Simulation summary

formula  system  theory  remark  Sharvin-corrected specific resistance [fΩ m²]  mean electron reflectivity [%]  Landauer conductance per unit area [×10¹⁵ S/m²]
bcc W(110)/W(110) interface with 15.8 × 10¹⁴ O atoms/cm² between the two sides  stack given from the bottom upwards, close-packed rows aligned  PBEsol with spin–orbit coupling + Landauer transport  the same calculation in r2SCAN missed its lab check on sharp joins of pure metals; an idealized interface  5.14  79.3  0.1544